Computed values

compound  space group  system  functional  remark  result
reaction MoCp2Cl2(g) + 5/3 O2(g) → Mo(s) + 4/3 CpH(g) + 10/3 CO(g) + 2 HCl(g)  -  -  r2SCAN+rVV10//rev-vdW-DF2  this method missed its lab check, putting depositions too far uphill  electronic energy change of the reaction, ΔE -1.19 eV; Gibbs free energy of reaction at 200 °C and 1 bar partial pressure of each gas -4.70 eV; Gibbs free energy of reaction at 300 °C and 1 bar partial pressure of each gas -5.34 eV; Gibbs free energy of reaction at 400 °C and 1 bar partial pressure of each gas -5.98 eV
cleavage of SiHI2* into SiHI* and I* on CsCl-structured RuSi(110) with Ru/Si termination and 14.4 preadsorbed Si per nm²  -  supercell area of 0.97 nm²  harmonic transition-state theory on r2SCAN+rVV10//rev-vdW-DF2  the same calculation in rev-vdW-DF2 missed its lab check on clean surfaces' barriers; the surface itself rearranges  log10 kb (s⁻¹ per site, unit coverages) at 300 °C 7.8
θ-TaN  -  Vac_N-mediated P_N diffusion, path: the lowest for long-range travel within one plane  RPBE  a rival form or path lies close; a doubtful electronic state; not checked against measurements  migration volume (positive if pressure raises the barrier) 1.8 Å3; rate of change of the diffusion barrier with equibiaxial tensile strain in the (001) plane -104 meV/%; minimum strain derivative of the migration barrier over orientations, uniaxial stress along [100] (tensile strain positive) -72 meV/%; largest (most positive) strain coefficient of the migration energy among orientations, under uniaxial tension along [100] 33 meV/%
a-InGaZnO (In:Ga:Zn = 3:1:1)  -  O vacancy with one H 2.9 Å away (charge 0; as H on metal; the missing O was bonded to 2 In, 1 Ga and 1 Zn; the metals nearest to the vacant site are Ga at 1.6 Å, In at 2.2 Å, In at 2.3 Å, Zn at 2.4 Å and Ga at 3.2 Å)  LAK on r2SCAN geometries  not checked against measurements; a learned potential made the glass; the structure isn't a minimum in HSE06; it may ionize in a larger cell; this form is never the stable one in HSE06  root-mean-square width of the entire electron spin resonance spectrum arising from indium, gallium and hydrogen hyperfine interactions 106.2 mT; overall ESR hyperfine broadening from In, Ga and H nuclei (standard deviation σ, single dominant nucleus excluded) 9.1 mT; spin participation ratio (as a fraction of a cell of about 170 atoms) 0.032
tetragonal polymorph of ZrO2 (P42/nmc) with 9.38% of its cation sites taken by Sc and 9.38% by V  -  σ = 0, single SQS configuration, Zr26Sc3V3O64  HSE06 on r2SCAN+rVV10 geometries  not checked against measurements  calculated band gap Eg (counting any defect levels) 3.70 eV
gas-phase ion-pair formation e⁻ + HfCl(NMe2)2 → HfCl(NMe2)⁻ + NMe2⁺ (rearranged) + e⁻  -  -  PBE0-D3(BJ)//ωB97X-D3(BJ)  not checked against measurements  thermochemical reaction threshold ΔE(0 K) 9.19 eV
β-Si3N4  P63/m  Hg on Si's site, charge +1, spin 3/2, about C1 symmetry, nucleus: N with 2 Si at 1.74 Å and 1 Hg at 2.13 Å, with the most spin  DFT-HSE06  the ground state is unsure  smallest-magnitude principal value of the ¹⁴N hyperfine tensor 1.40 MHz; ¹⁴N principal hyperfine coupling constant (middle by magnitude) -2.21 MHz; A(¹⁴N) principal value (largest in magnitude) 34.3 MHz; core polarisation term of the ¹⁴N isotropic HFCC -13.2 MHz
SiH3(NMe2) adsorbed on bare tetragonal SrTiO3(001), TiO2-ended  -  coverage 0.83 per nm², intact  HSE06-D3//r2SCAN+rVV10  not checked against measurements; the real surface's reconstruction is left out  ΔE_ads (negative means binding) -2.61 eV
O on N's site with added H near the interface of Al2O3 on Al0.25Ga0.75N(0001)  -  3.6 Å into the Al0.25Ga0.75N from interface 1, the Ga face, (0001), of Al0.25Ga0.75N against Al2O3  DFT-r2SCAN  one site in one model; a metastable level in HSE06; the passivant doesn't stay bonded at the defect; the same calculation in HSE06 missed its lab check  trap energy ET − EV for the +2/+1 transition, with respect to the Al0.25Ga0.75N valence band 2.74 eV; trap energy ET − EV for the +1/0 transition, with respect to the Al0.25Ga0.75N valence band 0.61 eV
cubic Y2O3  Ia-3  Si on Y's site, charge 0, spin 1/2, on the Y site with 6 O at a mean 2.28 Å, about C1 symmetry, nucleus: O with 1 Si at 1.66 Å and 3 Y at 2.52 to 2.75 Å, 2.65 Å from the atom with the most spin  PBEsol on HSE06 geometries  this charge is never the stable one  isotropic ¹⁷O HFCC -35.9 MHz; anisotropic ¹⁷O hyperfine coupling constant b (A∥ = a + 2b) -1.31 MHz; eQV_zz/h at the ¹⁷O nucleus -3.84 MHz; Voronoi spin population of the atom 0.046 electrons
monoclinic ZrO2  -  tantalum dopant on a zirconium site complexed with a nitrogen dopant on an oxygen site, charge -1, spin 1/2, on the O site with 4 Zr at a mean 2.21 Å, about C1 symmetry, nucleus: Zr with 6 O at 2.07 to 2.32 Å and 1 N at 2.19 Å, 3.26 Å from the atom with the most spin  DFT-HSE06  hardly checked against measurements for such a metal; the isotropic part lacks core polarization  b(⁹¹Zr) (axial hf coupling, A∥ = a + 2b) 2.07 MHz
amorphous InGaZnO4 of low density (5.24 g/cm³)  -  O atom (neighbours Ga at 1.84 Å (which has 4 O), Ga at 1.97 Å (5 O), Zn at 2.03 Å (5 O), In at 2.64 Å (5 O); 2.25 Å from the defect) at an O vacancy (charge +2; the missing O was bonded to 1 In and 2 Ga; nearest metals Ga at 2.0 Å, In at 2.6 Å, Zn at 2.8 Å, Ga at 2.8 Å and Ga at 3.2 Å)  LAK on r2SCAN geometries  such values missed their lab check; a learned potential made the glass; includes a lasting rearrangement of the glass  ¹⁷O quadrupole coupling constant (C_Q) -3.11 MHz; asymmetry parameter of the nuclear quadrupole interaction 0.63
free-standing (101) slab of tetragonal (P42/nmc) Hf0.5Zr0.5O2 with 6 cation layers  -  Miller indices for a 3.6 × 3.6 × 5.2 Å cell, alternating Hf and Zr planes, unpassivated, 1 Zn_Hf + 1 V_O per 45 Å² cell, dopants in the surface cation layer  r2SCAN+rVV10  not checked against measurements; the doped film is only metastable  E_sol relative to wurtzite ZnO (taken up) and monoclinic HfO2 (given off) 0.461 eV per Zn; vacuum-level step change ΔΔE_vac (doped minus undoped, dopant side minus opposite side) -0.06 eV
the gas-phase dissociation MnCp(CO)(SMe2)⁺ → MnCp(CO) + Me2S⁺  -  -  ωB97M-V//ωB97X-D3(BJ)  not checked against measurements; a ground state's spin is unsure  0 K dissociation energy 3.77 eV
gaseous NiH(dmamp)  -  name: (1-dimethylamino-2-methyl-2-propoxo)hydridonickel  ωB97M-V//ωB97X-D3(BJ)  the singlet is spin-contaminated, so the true gap may differ much  singlet energy relative to the triplet (without ZPE) 0.35 eV
ordered Hf0.5Zr0.5O2  #7  oxygen vacancy defect complexed with a gallium dopant on a hafnium site, O site, 2 Hf + 1 Zr neighbours at a mean 2.11 Å, net moment 0 μB at charge +1 and 1 μB at charge 0, metastable form at charge +1  DFT-HSE06  one charge is never the lowest (negative U); the host also self-traps holes; such barriers missed their lab check, and real ones can be far lower  classical h⁺ capture barrier (CCD curve crossing, q_initial = 0) 1.35 eV; Marcus barrier height for hole trapping at the defect with charge 0 1.50 eV
polar orthorhombic HfO2  #29  hydrogen in an interstitial position complexed with an oxygen vacancy defect, C1-symmetric defect at the 3-fold O site, q = -3  RPBE at r2SCAN's lattice  the structure may be metastable in r2SCAN  average distance between the defect H atom and 2 neighboring Hf atoms 1.898 angstrom
OH adsorbed on (112)-oriented, Si-terminated tetragonal WSi2 after prior adsorption of 12.9 O atoms/nm²  -  supercell area of 1.24 nm²  rev-vdW-DF2  this method missed its lab check on clean surfaces; the surface itself rearranges; the layer rearranges into a higher form than its reference, and a lower one may exist; may include a further rebuilding of the surface  ΔE_form (ref. H2O(g) and H2(g)) -1.64 eV; adsorption energy penalty vs. the clean surface (positive = weaker binding) -0.25 eV
zinc blende InP  #216  silver dopant on an indium site, total magnetic moment 2 μB for q = 0 and 1 μB for q = -1  HSE06 + one-dimensional multiphonon theory  from an extrapolated curve; other routes probably dominate; such values missed their lab check badly, and real capture can be far faster  direct multiphonon hole capture cross-section at 300 K, charge state -1 5.6e-15 cm²; direct multiphonon hole capture cross-section at 150 K, charge state -1 1.8e-15 cm²; direct multiphonon hole capture cross-section at 450 K, charge state -1 1.1e-14 cm²; hole capture coefficient Cp at 300 K by direct multiphonon capture, initial charge state -1 8e-08 cm³/s; activation energy of the hole capture cross section near 300 K for charge state -1 0.05 eV
the third transition state in the aqueous cleavage of the Si-N bond of Si(NH2)(OH)2-NH2 (a cluster model of silicon nitride) by OH⁻ with N(CH3)4⁺  -  3 further explicit waters, etchant at 1 mol/L, its parts already together, associative path; at this point: Si-N breaks and H transfer  B3LYP-D4/C-PCM  -  Si–N distance to the leaving group 2.542 angstrom; magnitude of the imaginary frequency ν‡ 99 1/cm
CH2C(CH2)NC adsorbed on Ni-terminated δ-Ni2Si(100) (axes b < a < c) precovered with 8.6 SiCl per nm²  -  1.05 nm² cell  rev-vdW-DF2  the layer has a lower arrangement that the search missed  sum of net atomic Bader charges over the adsorbate 0.03 e; work function shift upon adsorption -0.10 eV; highest unscaled harmonic adsorbate frequency ω_max 3191 1/cm
Si–O bond cleavage in Si(OH)3-OHf(OH)3 (hafnium silicate cluster model) by H3PO4 in aqueous solution  -  3 additional explicit water molecules, 1 M etchant, associative mechanism  PBE0-D3(BJ)/SMD//B3LYP-D4  this method missed its lab check; includes the metal's uptake of water; the metal may hold too few waters; forms with a further bridge, which can be much lower, were left out  free energy of the Si–O bond-breaking transition state TS4 relative to the isolated reactants at 25 °C 16.6 kJ/mol
tetragonal Zn2SnO4  #91  carbon in an interstitial position  r2SCAN with HSE06 band edges  a lower state may be missing; a charge may not be stable; the host's gap may be too narrow  ε(2+/1+) − Ev 2.81 eV; Ec − ε(2+/1+) 0.46 eV; ε(1+/0) − Ev 2.92 eV; Ec − ε(1+/0) 0.35 eV
3C-SiC  #216  vanadium dopant on a silicon site, charge-state-specific ground-state geometry  DFT-r2SCAN  not checked against measurements  relaxation volume in charge state 0 3.8 Å3; biaxial strain coefficient of the defect formation energy ((001) plane, tensile positive), lowest value over all orientations, charge state 0 -86 meV/%; largest (most positive or least negative) strain derivative of the formation energy among defect orientations, (001) biaxial tension, q = 0 -45 meV/%; lowest slope of formation energy vs. tensile strain among defect orientations, uniaxial stress along [110], charge 0 -46 meV/%; maximum ∂E_form/∂ε over orientations, uniaxial tension along [110] with lateral relaxation, charge state 0 -24 meV/%